Computed values

cubic SrF2 (Fm-3m), +1.5% biaxial strain in the (110) plane, other dimensions held
functional: vdW-DF-cx
energy relative to the unstrained cell: 4.001 meV/atom
mean in-plane stress, positive in tension: 2.597 GPa

zinc germanium dinitride (R3̄m), under biaxial strain of -1.2% in the (0001) plane
functional: PET-MAD-S 1.6+D3(BJ) (machine-learned potential)
energy relative to the unstrained cell: 4.985 meV/atom
mean in-plane stress, positive in tension: -7.279 GPa

Ruddlesden-Popper Sr2TiO4 (I4/mmm), -1% biaxial strain in the (001) plane
functional: rigid-ion Morse (force field)
energy relative to the unstrained cell: 1.713 meV/atom
mean in-plane stress, positive in tension: -2.024 GPa

galena (lead monosulfide) (Fm3̄m), under biaxial strain of +3.6% in the (001) plane
functional: PBE
energy relative to the unstrained cell: 25.86 meV/atom
mean in-plane stress, positive in tension: 3.887 GPa

rocksalt titanium(IV) carbide (Fm3̄m), under biaxial strain of +1.2% in the (001) plane
functional: GFN1-xTB (tight binding)
energy relative to the unstrained cell: 4.374 meV/atom
mean in-plane stress, positive in tension: 5.632 GPa

B₂NAs (P4̄m2), under biaxial strain of -1% in the (100) plane
functional: PBE+D3(BJ)
energy relative to the unstrained cell: 3.246 meV/atom
mean in-plane stress, positive in tension: -5.416 GPa

purple gold (AuAl₂), (110) in-plane biaxial strain of +1.6%, no out-of-plane cell relaxation
functional: PET-OMat-S (machine-learned potential)
energy relative to the unstrained cell: 3.514 meV/atom
mean in-plane stress, positive in tension: 2.145 GPa

AlH3 (R-3c), -0.75% biaxial strain in the (0001) plane
functional: PBE
energy relative to the unstrained cell: 0.270 meV/atom
mean in-plane stress, positive in tension: -0.393 GPa